Within r²SCAN, Th at the Ir(111)/β-Si3N4(0001) coincidence interface (minimum-energy site, areal solute density 1/1.60 nm⁻², commensurate 25:3 surface cells, θ = 30°, ε(Si3N4) = 3.2%, 3.2%) (remark: an idealized interface, with no sites tried inside the Si3N4) is found to have a minimum Th-N distance from the solute of 2.34 Å, a minimum Th-Ir distance from the solute of 2.98 Å, a minimum Th-Si distance from the solute of 2.99 Å, a net atomic charge of the Th solute (Bader) of 2.30 e and an atomic volume of the Th solute (Voronoi) of 18.2 Å³.